Simulation summary

IrCs4SO3 in Cm, No. 8; HSEsol; largest spin moment on one atom: 0.452 μB
AlCo2Si2 in P-3m1, No. 164, As atom occupying a Co lattice site, 8.33% As doping; optB88-vdW; density of states within about 0.4 eV of the Fermi level: 0.294 states/eV per atom
InCdPSe, slab cut parallel to the (11-20) plane, thickness: approx. 8 Å, indexing: ordered cell, substitution: Sb for outermost P; PBEsol; ionization potential: 5.08 eV
Bi2STeI2 in Pm, No. 6; rVV10 (remark: doubtful); hole mass (harmonic mean over directions): 1.293 m_e
AgNCO in R3m, No. 160; r2SCAN; lattice constant a: 3.645 Å; lattice constant c: 15.43 Å
BaGaAl in P4/nmm, neutral Ga-on-Al antisite, 24-atom cell; HSE06; calculated gap between filled and empty levels: 0.000 eV
Zn7Al in C2/m, neutral Zn vacancy (next to 12 Zn), 32-atom cell, Al-rich; MS-PBEl (remark: doubtful: it includes the strain energy of another functional's geometry); defect formation energy: 0.36 eV
(100) GaAgMg2Se4 surface in I-42m, No. 121, thickness t = 11.9 Å; mBEEF (remark: doubtful: it includes the strain energy of another functional's geometry); surface energy: 0.68 J/m²
(110) Cu4Ni4Rh surface in I4/mmm, No. 139, thickness t = 10.7 Å; PET-OMat-S (machine-learned potential); surface energy: 1.87 J/m²
RhNb4Ta3, slab cut parallel to the (110) plane, thickness ~9 Å, Mo replacing the outermost Nb atoms; r2SCAN; work function: 4.65 eV
(110) AlFe2Si surface in P4/mmm, No. 123, thickness t = 3.9 Å; PBEsol (remark: doubtful); spin polarisation near the Fermi level: -56.31 %
(110) PtLa surface in Fm-3m, No. 225, thickness t = 4.2 Å; r2SCAN; surface energy: 0.99 J/m²
Ga3Co4Mn in R-3m, No. 166; PBEsol; density of states within about 0.4 eV of the Fermi level: 0.625 states/eV per atom; largest spin moment on one atom: 2.912 μB
AgCaAsO4 in Cmcm, No. 63, Ge atom occupying an As lattice site, 1-in-4 replacement; r2SCAN; lattice constant a: 5.890 Å; lattice constant b: 9.352 Å; lattice constant c: 6.996 Å; mean distance from the doped site to its 4 nearest neighbours: 1.757 Å; change in volume per atom: -0.708 %
(100) Ga2AgPtSr surface in P4/nmm, No. 129, thickness t = 6.6 Å; HSE06 (remark: doubtful: it includes the strain energy of another functional's geometry); surface energy: 0.88 J/m²
LaLiC2O6 in C2/c, No. 15; HSE06; calculated widest gap near the Fermi level: 6.891 eV; calculated gap between filled and empty levels: 6.891 eV
Al2La4O in I4/mmm, No. 139; PBEsol; volume: 27.4 Å³ per atom
(11-20) In4Ag2Au3 surface in P3m1, No. 156, thickness t = 6.7 Å; HSE06; calculated band gap: 0.00 eV
Al6Cu3NiCo2 in Cm, No. 8; PBEsol (remark: doubtful); largest spin moment on one atom: 0.158 μB
CaGe3S4 in Pm, No. 6; rVV10; bulk modulus: 45 GPa
(100) In2Cu2Sb surface in C2/m, No. 12, thickness t = 8.6 Å; HSE06 (remark: doubtful: it includes the strain energy of another functional's geometry); surface energy: 0.48 J/m²
AlMnSi in I4mm, No. 107; vdW-DF-C09 (remark: doubtful); hole mass (harmonic mean over directions): 1.079 m_e
TaKO3 in Cmmm, No. 65, neutral vacancy on the Ta sublattice, 40-atom supercell, referenced to the pure elements; LDA (remark: doubtful: it includes the strain energy of another functional's geometry); defect formation energy: 14.43 eV
TlAlGa6La8 in Fmm2, No. 42; GAM; density of states within about 0.4 eV of the Fermi level: 1.474 states/eV per atom